Simulation summary

We ran ωB97M-V/SMD//B3LYP-D4 on OH⁻/N(CH$_3$)$_4$⁺ attack on the Si–O bond of Si(NH$_2$)$_2$(OH)–OSiH$_3$ (SiON cluster model) in water (with 3 extra water molecules treated explicitly, 1 mol L⁻¹ preassembled etchant, via an associative pathway) (remark: this method missed its lab check) and found that its Gibbs free energy of activation ΔG‡ at 25 °C for the greatest climb from the reactants or any previously reached minimum is 47.8 kJ mol⁻¹ and its per-bond log10 TST rate (rate in s⁻¹) for 1 M preassociated etchant at T = 25 °C is 4.4.